Computed values

transition-state theory on HSE06-D3(BJ)//r2SCAN+rVV10 predicts that the reaction O-InMe2* + O3 → O-InMe(CH2-OOOH)* (oxidant's insertion; following O-H* + InMe3 → O-InMe2* + CH4; the grafted In is bonded to one O and one OH of the surface) on α-cristobalite SiO2(101) with 4.9 single silanols per nm² (1.63 nm² cell) (remark: not checked against measurements; one determinant describes ozone poorly) has a log10 of the gas-surface reaction rate in s⁻¹ per free site at a reactant gas pressure of 1 Torr and 100 °C of -4.4, a log10 of the gas-surface reaction rate in s⁻¹ per free site at a reactant gas pressure of 1 Torr and 200 °C of -3.0, a log10 of the gas-surface reaction rate in s⁻¹ per free site at a reactant gas pressure of 1 Torr and 300 °C of -2.1 and a log10 of the gas-surface reaction rate in s⁻¹ per free site at a reactant gas pressure of 1 Torr and 400 °C of -1.4.

harmonic transition-state theory on RPBE//rev-vdW-DF2 predicts that the elementary step Si3H8* → SiH3SiH2* + SiH3* on the Ru/Si-terminated (110) surface of RuSi in the CsCl structure type (remark: an adsorbate has partly split; the barrier may be too low, as DFT didn't follow the whole path; it probably has a faster way to split) has a log10 k_fwd (s⁻¹) at 200 °C of 1.8, a log10 k_fwd (s⁻¹) at 300 °C of 3.9 and a log10 k_fwd (s⁻¹) at 400 °C of 5.3.

r2SCAN+rVV10 predicts that an S vacancy near the a-HfO2/monolayer-WS2 interface (1.5 Å into the monolayer WS2 from interface 1, total charge 0, reaction: the S vacancy + H2 → 2 H on its cations) (remark: one path at one site in one model; not checked against measurements) has an energy change from the isolated neutral site and gaseous H2 to the initial state of 0.14 eV, a TS energy referenced to the separated reactants, neutral site and gas-phase H2 of 0.76 eV and an energy change from the isolated neutral site and gaseous H2 to the final state of -0.36 eV.

scalar-relativistic r2SCAN predicts that an isolated neutral Al–Cs atom pair (lowest unrestricted SCF solution located) has a net number of unpaired electrons at 0.25 Å of 2, a net number of unpaired electrons at 0.3 Å of 2, a net number of unpaired electrons at 0.35 Å of 2, a net number of unpaired electrons at 0.4 Å of 2, a net number of unpaired electrons at 0.45 Å of 2 and a net number of unpaired electrons at 0.5 Å of 4.